Computed values

tetragonal NbGaO$_4$ (I-4, tetragonal) | PBEsol+DMFT | maximum long-time d-shell magnetic moment in the paramagnetic phase 0.000 Bohr magnetons | maximum equal-time d-shell moment 1.389 Bohr magnetons
ZrTiNb2N4 (Pmm2) | PBEsol+DMFT | maximum long-time d-shell magnetic moment in the paramagnetic phase 0.094 Bohr magnetons | maximum equal-time d-shell moment 1.579 Bohr magnetons | quasiparticle mass enhancement factor m*/m$_b$ 1.110
CaFeOS (P21), -2.4% biaxial strain in the (100) plane | PBEsol+DMFT | maximum long-time d-shell magnetic moment in the paramagnetic phase 3.774 Bohr magnetons | maximum equal-time d-shell moment 3.807 Bohr magnetons
cubic NbFePbSrO$_6$ (F-43m, cubic) | PBEsol+DMFT (remark: not the ground state) | maximum long-time d-shell magnetic moment in the paramagnetic phase 4.671 Bohr magnetons | maximum equal-time d-shell moment 4.702 Bohr magnetons